DFT results

PET-OMat-S (machine-learned potential) gives hexagonal BaZrTe3 (P63/mmc, no. 194) a formation energy of -1.18 eV atom⁻¹.
PET-OMat-S (machine-learned potential) gives Ta2CoCu (Amm2) (remark: doubtful: it relaxed to a cell whose proportions differ from the given one's by over 8%) a wavenumber of the lowest-lying optical phonon at the Brillouin zone centre (negative if imaginary) of 87.00 cm^-1.
GGA-PBE gives MgC2 (I4/mmm) an ε(0) of 30.6.
PET-MAD-S 1.6 (machine-learned potential) predicts that tetragonal TaNb2N3 (I4/mmm, no. 139) has a formation energy of -1.13 eV atom⁻¹.
GGA-PBE predicts that orthorhombic CoPt2Ni (Cmmm, no. 65) (+1.5% biaxial strain in the (100) plane, other dimensions held) (remark: not the ground state) has a DOS near EF (about ±0.4 eV) of 1.536 states/eV per atom and a largest local spin magnetic moment μ_spin of 1.927 Bohr magnetons.
GGA-PBEsol gives Bi2ZrWO8 (C2) (+2.4% biaxial strain in the (010) plane, other dimensions held) (remark: doubtful) a CBM effective mass of 0.83 mₑ.
GGA-PBEsol gives ScInGa2O6 (R3) a wavenumber of the lowest-lying optical phonon at the Brillouin zone centre (negative if imaginary) of 140.2 cm^-1, a mean clamped-ion dielectric constant of 4.659, a direction-averaged n(0) of 2.158 and an extraordinary minus ordinary refractive index of -0.070.
GGA-PBE predicts that orthorhombic BiTaS4 (Cmmm, no. 65) has a formation energy of -0.49 eV atom⁻¹.
DFT-LDA predicts that a freestanding sheet of lead chloride (PbCl2) has a CBM effective mass of 0.38 mₑ.
GGA-PBEsol gives orthorhombic TaW2CN2 (Amm2, no. 38) (remark: doubtful: it includes the strain energy of another functional's geometry) a formation energy of -0.80 eV atom⁻¹.
SCAN gives Fe2PtNi9 (P4/mmm) a DOS near EF (about ±0.4 eV) of 0.805 states/eV per atom, a spin polarisation near the Fermi level of -59.30 % and a largest local spin magnetic moment μ_spin of 3.131 Bohr magnetons.
PET-OMat-S (machine-learned potential) predicts that trigonal Ge2Si3C5 (P3m1, no. 156) has a mean atomic volume of 11.1 Å3/atom.